Calculated properties

| Crystal | Symmetry | Case | Theory | Calculated band gap [eV] | lab value |
|---|---|---|---|---|---|
| YAlN$_2$ | P3m1 | - | DFT (PBEsol) | 1.76 | - |
| InAl$_2$NAs$_2$ | I$\bar{4}$m2 | under biaxial strain of +2% in the (001) plane, other dimensions fixed | DFT (PBE) | 0.00 | - |
| HfRu3 | Pm-3m | - | LAK | 0.00 | - |
| AlBPSb | P3m1 | - | HSEsol | 1.23 | - |
| cubic boron nitride | - | -1% biaxial strain parallel to (111) | GW (G0W0 from PBE) | 6.07 | unstrained BN (zincblende, F-43m): band gap = 6.4 eV (300 K) |
| T2-MgAl$_2$C$_2$ | - | +1.6% biaxial strain parallel to (11$\bar{2}$0) | SCAN | 2.01 | - |
| argutite (germanium dioxide) | - | under biaxial strain of +3% in the (001) plane, other dimensions fixed | HSE03 | 2.71 | unstrained GeO2 (rutile, P42/mnm): band gap = 4.68 eV |
| Si2CSn | Fmm2 | -1% uniaxial strain along [001] | rev-vdW-DF2 | 0.00 | - |
| graphite (carbon) | P6$_3$/mmc | - | HSE03 | 0.00 | band gap = 0.0 eV (graphite, 0 K) |
| wurtzite ZnS | P63mc | started as wurtzite | DFT-LDA | 2.19 | band gap = 3.91 eV (2H, 2 K, gap at Gamma) |
| PbCs2Cl6 | Fm-3m | lattice fixed to that of Cs2PtCl6 | HSE06@PBE | 2.44 | - |
| Sc3AlN4 | P3m1 | on the lattice of Ga3AlN4 | GW (G0W0 from PBE) | 4.25 | - |